Computed values

| Formula | Symmetry | System | Functional | Phonon frequency below which 50% of the heat is carried [cm-1] | Phonon frequency below which 90% of the heat is carried [cm-1] |
|---|---|---|---|---|---|
| Y2AgAuO4 | P-6m2 | at 300 K | r²SCAN | 47 | 184 |